- Rh3Ga (I4/mmm): r2SCAN meta-GGA shear modulus G 98 GPa, tensile modulus 260 GPa